Simulation summary

r²SCAN run on monoclinic SrP2O6 (C2/m) finished: hole effective mass mh* harmonically averaged over directions = 2.572 mₑ
GGA-PBEsol run on rhombohedral Mg3ScGaO6 (R3m) finished: hole effective mass mh* harmonically averaged over directions = 1.224 mₑ, G_Hill = 58.46 GPa, Young's modulus (Voigt–Reuss–Hill average) = 154.9 GPa, elastic stiffness c11 = 233.7 GPa, elastic stiffness c12 = 122.1 GPa
vdW-DF run on tetragonal Mg2LaNbO6 (I4/m) (remark: doubtful) finished: hole effective mass mh* harmonically averaged over directions = 1.413 mₑ
GGA-PBEsol run on monoclinic Ag2ZnSiSSe3 (Cm) finished: hole effective mass mh* harmonically averaged over directions = 0.696 mₑ
HSE06 run on tetragonal Na2HgS2 (I4/mmm) (remark: doubtful) finished: hole effective mass mh* harmonically averaged over directions = 1.152 mₑ
r²SCAN run on monoclinic Cs2Rb2Au2HCl (P2/m) (remark: doubtful) finished: hole effective mass mh* harmonically averaged over directions = 0.880 mₑ
r²SCAN run on monoclinic ordered Sc0.25In0.25Al0.5N (Cm) (remark: doubtful) finished: hole effective mass mh* harmonically averaged over directions = 0.661 mₑ
r²SCAN run on InGa5AlP7 (R3m) finished: hole effective mass mh* harmonically averaged over directions = 0.357 mₑ
r2SCAN+D4 run on BaSiP2O8 (C2/m) (remark: doubtful) finished: hole effective mass mh* harmonically averaged over directions = 2.136 mₑ
vdW-DF2 run on MnPtO3 (R-3) (remark: doubtful) finished: hole effective mass mh* harmonically averaged over directions = 2.317 mₑ
HSE06+D3(BJ) run on monoclinic ordered BiPTe2I0.5Br1.5 (Cm) finished: hole effective mass mh* harmonically averaged over directions = 1.150 mₑ, G_Hill = 12.85 GPa, Young's modulus (Voigt–Reuss–Hill average) = 32.97 GPa, maximum phonon frequency at Γ (simulation cell) = 319.6 cm-1, enthalpy of mixing ΔH_mix from the Pm end members BiPTe2I2 and BiPTe2Br2 = 2.318 meV/atom, Voigt-Reuss-Hill Poisson ratio ν_VRH = 0.283
r²SCAN run on tetragonal AgBO2 (I-42d) (remark: doubtful) finished: hole effective mass mh* harmonically averaged over directions = 2.314 mₑ
r2SCAN+D3(BJ) run on rhombohedral CaAgSI (R-3m) finished: hole effective mass mh* harmonically averaged over directions = 1.179 mₑ
TASK run on orthorhombic MgCu2SiS2Se2 (Fmm2) finished: hole effective mass mh* harmonically averaged over directions = 0.702 mₑ
mTASK run on monoclinic ordered In0.5Al0.5BN2 (Pm) finished: hole effective mass mh* harmonically averaged over directions = 0.669 mₑ
r2SCAN+D3(BJ) run on Hf2N2AtBr (C2/c) finished: hole effective mass mh* harmonically averaged over directions = 0.463 mₑ, maximum phonon frequency at Γ (simulation cell) = 790.3 cm-1, enthalpy of mixing ΔH_mix from the Pmmn end members HfNAt and HfNBr = -5.599 meV/atom